a fit to the RPA's screening (on r²SCAN's bands) predicts that chalcopyrite CuGaS2 has an inverse range of the screening of 1.30 Å⁻¹.

DFT (r2SCAN) predicts that CrB-type YbSi has a shear modulus of 50.9 GPa and a Young's modulus of 122 GPa.